Calculated properties

monoclinic ordered Na₀.₇₅Li₀.₂₅Cl₀.₅I₀.₅ (C2, monoclinic) was studied in DFT-HSE06 (remark: doubtful: it includes the strain energy of another functional's geometry), where its Li₂ClI–Na₂ClI mixing energy (I4̄2d endmembers as reference) equals 0.242 meV/atom.